Calculated properties

When the dissociation of adsorbed CH3 into adsorbed CH2 and H on Ir(211) with 8.2 preadsorbed CH3 per nm² (1.09 nm² cell) is calculated with r2SCAN+rVV10//rev-vdW-DF2 (remark: the same calculation in rev-vdW-DF2 missed its lab check on clean surfaces' barriers; the layer rearranges into a higher form than its reference, and a lower one may exist; the barrier may be too high, as the path starts above the reactants' lowest state), the reverse activation barrier from the separately adsorbed products is 0.74 eV.
When the reaction SiH2I2* → SiHI2* + H* on Co/Si-terminated CoSi(100) precovered with 3.4 CO per nm² (1.17 nm² cell) is calculated with RPBE//rev-vdW-DF2, the reverse activation barrier from the separately adsorbed products is 0.25 eV and the apparent activation barrier, referenced to the gas-phase reactant is -0.87 eV.
We ran RPBE//rev-vdW-DF2 on cleavage of SiHCl3* into SiHCl2* + Cl* on a NbSi2(10-12) slab terminated by Si and pre-covered by 3.9 N(CH3)2 per nm² (1.53 nm² cell) (remark: the surface itself rearranges; the layer rearranges into a higher form than its reference, and a lower one may exist; the barrier may be too low, as DFT didn't follow the whole path) and found that its reverse activation barrier from the separately adsorbed products is 0.71 eV.
When the reaction SiH2Cl2* → SiH2Cl* + Cl* on Si-terminated PtSi(011) (axes b < a < c) precovered with 6.3 Cl per nm² (1.58 nm² cell) is calculated with rev-vdW-DF2 (remark: this method missed its lab check on clean surfaces' barriers; the layer rearranges into a higher form than its reference, and a lower one may exist; the surface itself rearranges; the barrier may be too high, as the path starts above the reactants' lowest state), the reverse activation barrier from the separately adsorbed products is 1.51 eV.
When the reaction Si2H6* → 2 SiH3* on Ni/Si-terminated NiSi(111) precovered with 0.6 iPr-dad per nm² (1.54 nm² cell, iPr-dad: 1,4-diisopropyl-1,4-diazabutadiene) is calculated with rev-vdW-DF2 (remark: this method missed its lab check on clean surfaces' barriers), the reverse activation barrier from the separately adsorbed products is 1.92 eV and the apparent activation barrier, referenced to the gas-phase reactant is -0.02 eV.
We ran optB88-vdW//rev-vdW-DF2 on the reaction AlH(CH3)2* → AlH(CH3)* + CH3* on Al/Sc-terminated Al3Sc(111) precovered with 2.5 (MeCp) per nm² (2.03 nm² cell) (remark: the same calculation in rev-vdW-DF2 missed its lab check on clean surfaces' barriers; the surface itself rearranges; may include a further rebuilding of the surface) and found that its reverse activation barrier from the separately adsorbed products is 0.70 eV and its apparent activation barrier, referenced to the gas-phase reactant is -0.72 eV.
When the surface step H2* → 2 H* over mixed Al/Ni-terminated NiAl(110) carrying 14.9 H per nm² (0.94 nm² cell) is calculated with rev-vdW-DF2 (remark: this method missed its lab check on clean surfaces' barriers; the layer rearranges into a higher form than its reference, and a lower one may exist; DFT didn't follow the whole path), the reverse activation barrier from the separately adsorbed products is 0.55 eV.
When Mo(PF3)6* dissociation into Mo(PF3)5* and PF3* on O-precovered Mo(110) (6.8 O/nm²) (1.75 nm² cell) is calculated with optB88-vdW//rev-vdW-DF2 (remark: the same calculation in rev-vdW-DF2 missed its lab check on clean surfaces' barriers; a bond is so stretched that an adsorbate may be little more than its pieces), the reverse activation barrier from the separately adsorbed products is 1.89 eV.
When the reaction CN* → C* + N* on Al/Co-terminated CoAl(110) precovered with 4.4 N per nm² (0.91 nm² cell) is calculated with RPBE//rev-vdW-DF2 (remark: the program warned about an electronic state; the layer rearranges into a higher form than its reference, and a lower one may exist; the surface itself rearranges), the reverse activation barrier from the separately adsorbed products is 0.95 eV.
We ran optB88-vdW//rev-vdW-DF2 on the reaction SiH3Cl* → SiH2Cl* + H* on Si-terminated NiSi2(111) precovered with 1.7 PF3 per nm² (1.15 nm² cell) (remark: the same calculation in rev-vdW-DF2 missed its lab check on clean surfaces' barriers; an adsorbed state may be short-lived) and found that its reverse activation barrier from the separately adsorbed products is 1.59 eV.
When the reaction H2* + O* → OH* + H* on Si-terminated Mo3Si(110) precovered with 14.8 O per nm² (1.35 nm² cell) is calculated with RPBE//rev-vdW-DF2 (remark: the surface itself rearranges; the layer rearranges into a higher form than its reference, and a lower one may exist; the layer has a lower arrangement that the search missed), the reverse activation barrier from the separately adsorbed products is 2.85 eV.
When the reaction AlH(CH3)2* → AlH(CH3)* + CH3* on Al-terminated RuAl(100) precovered with 2.5 (EtCp) per nm² (1.61 nm² cell) is calculated with RPBE//rev-vdW-DF2 (remark: the layer rearranges into a higher form than its reference, and a lower one may exist; the barrier may be too high, as the path starts above the reactants' lowest state; the search may have missed a lower arrangement of the layer; the barrier may be too low, as DFT didn't follow the whole path), the reverse activation barrier from the separately adsorbed products is 1.26 eV.
When the reaction H2* → 2 H* on Al-terminated Al3Ti(110) precovered with 8.6 I per nm² (1.4 nm² cell) is calculated with RPBE//rev-vdW-DF2 (remark: the surface itself rearranges; the layer rearranges into a lower form than its reference; an adsorbed state may be short-lived; the layer has a lower arrangement that the search missed; counts from the reactant's rearranged layer; the top may be too high, as its layer is in a higher form than the reactant's; the search may have missed a lower arrangement of the layer; may include a further rebuilding of the surface; a lower path may have been missed; DFT didn't follow the whole path), the reverse activation barrier from the separately adsorbed products is 1.89 eV.
We ran optB88-vdW//rev-vdW-DF2 on the reaction SiH3CH3* → CH3* + SiH3* on Si-terminated MnP-type RhSi(011) (axes b < a < c) precovered with 4.4 CH2CHCH2 per nm² (1.58 nm² cell) (remark: the same calculation in rev-vdW-DF2 missed its lab check on clean surfaces' barriers; the layer rearranges into a higher form than its reference, and a lower one may exist; the barrier may be too high, as the path starts above the reactants' lowest state) and found that its reverse activation barrier from the separately adsorbed products is 4.61 eV.
When the reaction CN* → C* + N* on Ru/Si-terminated CsCl-type RuSi(110) precovered with 14.4 Si per nm² (0.97 nm² cell) is calculated with RPBE//rev-vdW-DF2 (remark: the surface itself rearranges; only an estimate, as no saddle converged), the reverse activation barrier from the separately adsorbed products is 2.69 eV and the TS energy shift, covered minus clean surface, gas-referenced is -0.93 eV.
We ran RPBE//rev-vdW-DF2 on HF* → F* + H* on F-precovered Ru(0001) (11.8 F atoms/nm²) (1.02 nm² cell) and found that its reverse activation barrier from the separately adsorbed products is 0.69 eV and its apparent activation barrier, referenced to the gas-phase reactant is 1.61 eV.
We ran RPBE//rev-vdW-DF2 on the reaction Si2H6* + F* → SiH3SiH2* + HF* on Si-terminated IrSi(011) (axes b < a < c) precovered with 5.1 F per nm² (1.57 nm² cell) (remark: a bond is so stretched that an adsorbate may be little more than its pieces; the barrier may be too high, as the path starts above the reactants' lowest state; the saddle has no imaginary mode on a rigid slab; DFT didn't follow the whole path) and found that its reverse activation barrier from the separately adsorbed products is 2.20 eV.